compound & symmetry & system & method & remark & result \\
\hline
the gas-phase dissociative electron attachment e⁻ + InMe(NH2)2 → InMe(NH2)⁻ + NH2 & - & - & CCSD(T)//ωB97X-D3(BJ) & not checked against measurements; a structure keeps a stray imaginary mode & thermochemical threshold at 0 K 1.63 eV \\
Ge & Fd-3m & interstitial K at the extrinsic stacking fault on (111), charge +1, relative to its lowest site in the bulk & PBEsol on rescaled r2SCAN geometries (VASP) & not checked against measurements & site energy at 0.4 Å from the fault center with 10 Ge neighbors -0.022 eV; site energy at 3.3 Å from the fault center with 6 Ge neighbors -1.160 eV \\
gaseous OiPr & - & name: isopropoxyl radical & ωB97M-V without VV10//ωB97X-D3(BJ) & not checked against measurements & mean static electronic polarizability volume α′ 6.69 Å³ \\
gaseous HfCpBr⁻ & - & doublet, anion of: bromo(cyclopentadienyl)hafnium & ωB97X-D3(BJ) & - & length of the shortest bond between central Hf and ligand C 2.461 angstrom; longest Hf(center)–C(ligand) distance 2.583 angstrom; Hf–Br distance 2.553 angstrom; θ(Br-Hf-Cp) 178 deg \\
orthorhombic RuTiGe & Ima2, #46 & r2SCAN cell and atomic positions, with b > a > c & r2SCAN & - & ballistic-limit conductance per cross-sectional area, current crossing the (001) plane 0.134 ×10¹⁵ S/m²; ballistic-limit conductance per cross-sectional area, current crossing the (100) plane 0.246 ×10¹⁵ S/m²; ballistic-limit conductance per cross-sectional area, current crossing the (010) plane 0.100 ×10¹⁵ S/m²; ballistic-limit conductance per cross-sectional area, current crossing the (110) plane 0.225 ×10¹⁵ S/m²; ballistic-limit conductance per cross-sectional area, current crossing the (101) plane 0.199 ×10¹⁵ S/m²; ballistic-limit conductance per cross-sectional area, current crossing the (011) plane 0.134 ×10¹⁵ S/m² \\
gaseous IF6 & - & name: iodine hexafluoride & r2SCAN-D4//ωB97X-D3(BJ) & not checked against measurements & vertical IP 11.00 eV; adiabatic ionisation energy 10.61 eV; vertical electron affinity EA_v 3.86 eV; AEA 4.97 eV; vertical detachment energy of the anion 5.60 eV \\
step in which adsorbed CHCHCHCHCHCC and adsorbed O react to give adsorbed CCHCHCHCHCC and adsorbed OH on Mo(110) & - & - & harmonic transition-state theory on optB88-vdW//rev-vdW-DF2 & the same calculation in rev-vdW-DF2 missed its lab check on barriers & base-10 logarithm of the per-site forward rate constant in s⁻¹ at 200 °C and unit coverages -3.4; base-10 logarithm of the per-site forward rate constant in s⁻¹ at 300 °C and unit coverages -0.6; base-10 logarithm of the per-site forward rate constant in s⁻¹ at 400 °C and unit coverages 1.4; log10(k$_{rev}$/s⁻¹) at 300 °C, per site at unit coverages 6.6 \\
reactant complex of the gas-phase reaction MoH2Cp2 + SiH3NHSiH3 → MoH(N(SiH3)2)Cp2 + H2 & - & singlet; second reactant: a molecular model of an imide bridge; surface modeled: silicon nitride & ωB97M-V//ωB97X-D3(BJ) & not checked against measurements & enthalpy change from the free reactants at 298 K -30.7 kJ mol⁻¹ \\